## Ba4SrSb3O12 (Im-3m)
r2SCAN meta-GGA results
remark: metallic, and in good metals electrons carry most of the heat
bulk over shear modulus: 1.74
longitudinal sound speed: 5.90 km/s
transverse sound speed: 3.37 km/s
mean sound speed: 3.74 km/s
Debye temperature: 448 K
minimum lattice thermal conductivity: 1.1 W/(m K)

## Ti<sub>2</sub>TaTe<sub>6</sub> (C2/m, No. 12)
r2SCAN+rVV10 results
remark: metallic, and in good metals electrons carry most of the heat
bulk over shear modulus: 1.43
longitudinal sound speed: 2.96 km/s
transverse sound speed: 1.78 km/s
mean sound speed: 1.97 km/s
Debye temperature: 194 K
minimum lattice thermal conductivity: 0.40 W/(m K)

## Sr<sub>4</sub>SnS<sub>5</sub> (I4, No. 79)
r2SCAN+rVV10 results
bulk over shear modulus: 1.66
longitudinal sound speed: 4.90 km/s
transverse sound speed: 2.83 km/s
mean sound speed: 3.14 km/s
Debye temperature: 312 K
minimum lattice thermal conductivity: 0.65 W/(m K)

## Ti3Pd4Al2 (C2/m)
r2SCAN meta-GGA results
remark: metallic, and in good metals electrons carry most of the heat
bulk over shear modulus: 3.80
longitudinal sound speed: 5.29 km/s
transverse sound speed: 2.34 km/s
mean sound speed: 2.64 km/s
Debye temperature: 317 K
minimum lattice thermal conductivity: 0.90 W/(m K)

## LaAu<sub>6</sub>Al<sub>3</sub> (P1, No. 1)
r2SCAN meta-GGA results
remark: metallic, and in good metals electrons carry most of the heat
bulk over shear modulus: 3.77
longitudinal sound speed: 3.48 km/s
transverse sound speed: 1.54 km/s
mean sound speed: 1.74 km/s
Debye temperature: 192 K
minimum lattice thermal conductivity: 0.50 W/(m K)

## LaHfTaO<sub>6</sub> (P-31c, No. 163)
r2SCAN meta-GGA results
bulk over shear modulus: 2.47
longitudinal sound speed: 5.38 km/s
transverse sound speed: 2.76 km/s
mean sound speed: 3.09 km/s
Debye temperature: 379 K
minimum lattice thermal conductivity: 1.0 W/(m K)

## EuFe<sub>2</sub>P<sub>2</sub> (I4/mmm, No. 139)
r2SCAN meta-GGA results
remark: metallic, and in good metals electrons carry most of the heat
bulk over shear modulus: 1.41
longitudinal sound speed: 4.51 km/s
transverse sound speed: 2.72 km/s
mean sound speed: 3.01 km/s
Debye temperature: 352 K
minimum lattice thermal conductivity: 0.85 W/(m K)

## Fe<sub>5</sub>Co<sub>3</sub> (R-3m, No. 166)
r2SCAN meta-GGA results
remark: metallic, and in good metals electrons carry most of the heat
bulk over shear modulus: 1.70
longitudinal sound speed: 6.65 km/s
transverse sound speed: 3.82 km/s
mean sound speed: 4.24 km/s
Debye temperature: 561 K
minimum lattice thermal conductivity: 1.6 W/(m K)